{"formula": "amorphous HfO₂ surface at a coverage of 6.7 OH per nm²", "case": "surface Hf atom (bonded to 6 O, and to Cl of the adsorbate; 3.1 Å below the adsorbate-free surface's top heavy atom) beside the adsorbed product of the step O-H* + TaCl5 → O-TaCl4* + HCl, adsorbate coverage of 0.84 per nm²", "xc": "HSE06 ΔSCF on r2SCAN+rVV10 geometries", "remark": "its lab check passed, but had no case like this; one small patch, and a learned potential made the glass; its calibration, in a metal, may not carry over; the product may have lower forms; less sure for a transition metal in a compound", "Hf 4f7/2 core-level binding energy (CLBE, from the surface's pre-adsorption vacuum level, aligned to one measured peak) [eV]": 21.08}